DFT results

A Zn atom (bonded to 4 O; 3.66 Å from the defect) at an O vacancy holding one H (charge -1; as H on metal; the missing O was bonded to 1 In, 1 Ga and 1 Zn; nearest metals Ga at 1.4 Å, In at 1.7 Å, Zn at 2.2 Å, Zn at 3.3 Å and In at 3.5 Å) in non-crystalline InGaZnO$_{4}$ was studied in LAK on r2SCAN geometries (remark: such values missed their lab check; a learned potential made the glass; metals trap two of the electrons, and in HSE06 such forms are almost never as stable as charge +1), where its quadrupole coupling C_Q of ⁶⁷Zn equals -23.2 MHz. Within r2SCAN+rVV10, the reaction NH2(surface) + 1/2 Cl2(g) → Cl(surface) + 1/2 N2(g) + H2(g) on rearranged form of α-cristobalite SiO2(101) with NH2, after replacing 2.5 NH2 per nm² by Cl (lateral cell area of 1.63 nm²) (remark: not checked against measurements; the surface is metastable, as it has a lower form) is found to have a mean reaction energy (from zero up to this coverage) of -0.27 eV.